First-principles data

We ran GGA-PBEsol on In₇PAs₆ in #160 (+1% axial strain in the [112̄0] direction) and found that its min. optical phonon freq. at Γ (imag. as negative) is 24.53 1/cm. When YNi3Zn2 in P6/mmm is calculated with r²SCAN+rVV10, the heat of formation is -0.37 eV atom⁻¹. When half-Heusler LiZnAs in #216 is calculated with DFT-LDA, the atomic volume is 16.3 Å³ per atom. When VAu₂ in #71 is calculated with DFT-LDA (remark: not the ground state), the net magnetic moment μ is 0.48 μ_B/atom.